First-principles data

At the GGA-PBEsol level, orthorhombic BaLaCuS2Se [Cmcm, no. 63] shows a calculated lowest direct band-gap energy E_dir of 1.339 eV.
According to GGA-PBEsol, Al7GaP2As6 [Pmm2] has a conduction-band effective mass of 0.31 m_e.